Calculated properties

Q: What does HISS give for oxygen vacancy near the a-Al2O3/a-InGaZnO4 interface (in the amorphous InGaZnO4, 2.5 Å away from interface 2) (remark: one site in one model; one charge is only metastable; the glass itself may hold the carrier; a nearby site is lower; a lower state of another sort isn't counted; a lower structure may be missing; the same calculation in HSE06 missed its lab check)?
A: The transition level above valence band of amorphous InGaZnO4 (+2/+1) is 4.04 eV.

Task: estimate the TASK result for model 2 of an O vacancy with added 2 H near the a-SiO2/a-InGaZnO4 interface (in the amorphous SiO2, 1.8 Å away from interface 2) (remark: one site in one model; a metastable level in HSE06; the same calculation in HSE06 missed its lab check).
Answer: transition level above valence band of amorphous InGaZnO4 (+1/0) 0.60 eV